Formula & Symmetry & Case & Functional & Result \\
\hline
orthorhombic NaLiTe & Pnma, no. 62 & (010) facet, slab thickness = 4.6 Å & DFT (LDA) & surface energy 0.46 J/m² \\
tetragonal Pt3Cu4 & I4/mmm, no. 139 & - & PET-OMat-S (machine-learned potential) & shear modulus (Hill average) 59.71 GPa; Young's modulus (Hill average) 161.4 GPa; elastic constant C11 281.6 GPa; elastic constant C12 119.6 GPa; elastic constant C13 164.8 GPa; elastic constant C33 189.3 GPa \\
monoclinic Ta2Nb4As3P3 & Cm, no. 8 & tungsten on the niobium site (site 1 of 4), substituted fraction x = 1/12 & r2SCAN+SOC & density of states within about 0.4 eV of the Fermi level 0.247 states/eV per atom \\
orthorhombic CaZrO3 & Cmcm, no. 63 & (010) facet, slab thickness = 5.2 Å & HSE06+BSE & binding energy of the lowest direct exciton 1.342 eV \\